Calculated properties

[PET-OMat-S (machine-learned potential)] Fe2CoAu (Pmmm): lowest optical phonon at the zone centre (negative if imaginary) = 117.1 cm⁻¹
[DFT (PBEsol)] CdAl2 (Immm): lowest optical phonon at the zone centre (negative if imaginary) = 88.30 cm⁻¹
[SevenNet-0 (machine-learned potential)] CdHgSeTe (P3m1): lowest optical phonon at the zone centre (negative if imaginary) = 23.96 cm⁻¹
[SevenNet-l3i5 (machine-learned potential)] ordered W0.5Mo0.5Si2 (Cmmm): lowest optical phonon at the zone centre (negative if imaginary) = 96.88 cm⁻¹
[MACE-MPA-0+D3(BJ) (machine-learned potential)] Bi2Sb2Se3Te3 (Pm): lowest optical phonon at the zone centre (negative if imaginary) = 45.07 cm⁻¹
[DFT (PBE)] ordered Mg0.2Zn0.8S (R3m): lowest optical phonon at the zone centre (negative if imaginary) = 40.68 cm⁻¹
[PET-OMat-S (machine-learned potential)] MoB4 (Immm): lowest optical phonon at the zone centre (negative if imaginary) = 391.7 cm⁻¹
[DFT (PBEsol)] ScIn2AlN4 (Cm): lowest optical phonon at the zone centre (negative if imaginary) = 92.74 cm⁻¹
[MEAM (force field)] MnFe2 (P-3m1): lowest optical phonon at the zone centre (negative if imaginary) = 143.5 cm⁻¹
[SevenNet-0 (machine-learned potential)] Ni2AuInBi (P3m1): lowest optical phonon at the zone centre (negative if imaginary) = 51.95 cm⁻¹
[EAM (force field)] Ta2W2Mo (I4mm): lowest optical phonon at the zone centre (negative if imaginary) = 94.01 cm⁻¹
[PBE+D3(BJ)] Ge2P2Te (P-3m1): lowest optical phonon at the zone centre (negative if imaginary) = 33.14 cm⁻¹
[MACE-MPA-0 (machine-learned potential)] Cu2CdSn (P-6m2): lowest optical phonon at the zone centre (negative if imaginary) = 88.64 cm⁻¹
[DFT (PBEsol)] InGaNAs (P3m1): lowest optical phonon at the zone centre (negative if imaginary) = 67.47 cm⁻¹
[MACE-MPA-0 (machine-learned potential)] VNbO4 (Imm2): lowest optical phonon at the zone centre (negative if imaginary) = 48.28 cm⁻¹
[PET-MAD-S 1.6 (machine-learned potential)] AuCuSn8 (C222): lowest optical phonon at the zone centre (negative if imaginary) = 32.98 cm⁻¹